First-principles data

According to LDA, CuPdZn4 [No. 12] has a mean density of states in a window of roughly ±0.2 eV centred on EF of 0.278 states/eV per atom.

According to r²SCAN, Ti5TaSb2 [P-4m2] (remark: doubtful: the average over energy may be far from the value at the Fermi level itself, and can even change the other way) has a mean density of states in a window of roughly ±0.2 eV centred on EF of 1.481 states/eV per atom.

At the HSE06 level, SbTi5 [No. 65] shows a mean density of states in a window of roughly ±0.2 eV centred on EF of 0.712 states/eV per atom.

At the SCAN+rVV10 level, Co4MnPd [No. 156] shows a mean density of states in a window of roughly ±0.2 eV centred on EF of 0.669 states/eV per atom, a degree of spin polarisation around EF of -53.85 % and a largest atomic spin magnetic moment of 3.383 Bohr magnetons.

At the BEEF-vdW level, Rh4AuSn3 [P4/mmm] shows a mean density of states in a window of roughly ±0.2 eV centred on EF of 0.452 states/eV per atom.

According to HSE06, MgOSc2Ti [No. 123] has a mean density of states in a window of roughly ±0.2 eV centred on EF of 0.490 states/eV per atom.

At the GFN1-xTB (tight binding) level, C2GeSi [No. 160] shows a mean density of states in a window of roughly ±0.2 eV centred on EF of 0.202 states/eV per atom.

At the PBEsol level, FeIrNiV [No. 47] (remark: doubtful) shows a mean density of states in a window of roughly ±0.2 eV centred on EF of 0.606 states/eV per atom, a ⟨vF⟩ of 3.257 10⁵ m/s, a degree of spin polarisation around EF of -41.87 % and a largest atomic spin magnetic moment of 2.064 Bohr magnetons.